monoclinic MgV2O6 (C2/m) by HSEsol => calculated direct band gap 4.271 eV
orthorhombic Li2PdO2(010) surface (Immm), 3.8 Å thick film by HSE06@PBE => calculated direct band gap 3.003 eV
B1 ZnO by DFT-PBE => calculated direct band gap 2.015 eV [observed: ZnO (P63mc): band gap = 3.34 eV]
monoclinic WMoSe2Te2 (Pm), freestanding sheet, 1-layer by PBE0@PBE => calculated direct band gap 2.397 eV